{"formula": "tetragonal Co6NbTa", "sg": "#123", "case": "uniaxial [100] strain of -1%", "xc": "DFT (LDA)", "computed band gap [eV]": 0.00}
{"formula": "orthorhombic O4SiSn", "sg": "#31", "xc": "DFT-PBE", "longest distance from O to its first shell of neighbours [Å]": 2.114}